{"formula": "rhombohedral Cu2ZnO4", "sg": "No. 160", "case": "neutral vacancy on the O sublattice (VO) (site 1 of 4), 28-atom supercell", "xc": "r2SCAN+rVV10", "density of states within about 0.4 eV of the Fermi energy [states/eV per atom]": 0.578}
{"formula": "monoclinic Ba2ZnAl2", "sg": "No. 12", "case": "Au substitutional on Zn (AuZn), 1-in-7 replacement", "xc": "r2SCAN+SOC", "density of states within about 0.4 eV of the Fermi energy [states/eV per atom]": 0.721}
{"formula": "orthorhombic TaIrSi", "sg": "No. 62", "case": "Cd substitutional on Ta (CdTa), 1-in-8 replacement", "xc": "PBEsol", "density of states within about 0.4 eV of the Fermi energy [states/eV per atom]": 0.390}
{"formula": "PdPtSb2", "sg": "P-3m1", "case": "neutral Pd-on-Sb antisite, 36-atom cell", "xc": "r2SCAN", "density of states within about 0.4 eV of the Fermi energy [states/eV per atom]": 0.475}
{"formula": "triclinic Zr5N2", "sg": "No. 2", "xc": "HSE06", "density of states within about 0.4 eV of the Fermi energy [states/eV per atom]": 0.464}
{"formula": "Hf6VCN6", "sg": "I4/mmm", "case": "F substituting for N (site 1 of 3), 16.7% F", "xc": "rVV10+U", "density of states within about 0.4 eV of the Fermi energy [states/eV per atom]": 0.349}
{"formula": "tetragonal Ti2TaNbC4", "sg": "No. 139", "case": "neutral vacancy on the Ti sublattice (VTi), 32-atom supercell", "xc": "HSE06", "density of states within about 0.4 eV of the Fermi energy [states/eV per atom]": 0.200}
{"formula": "GdIrIn", "sg": "P31m", "xc": "HSE12s", "density of states within about 0.4 eV of the Fermi energy [states/eV per atom]": 0.527, "electron spin polarization in an energy window around EF [%]": 11.30, "largest atomic spin magnetic moment [μB]": 7.153}